Simulation summary

hybrid DFT (HSE06) run on ferroelectric orthorhombic HfO2, titanium substituting for hafnium, charge -2, spin 1, about C1 symmetry (remark: the electron may be partly the host's own) finished: net spin on all the Hf atoms = 0.09 electrons, net spin on all the O atoms = 0.25 electrons, net spin on all the Ti atoms = 1.66 electrons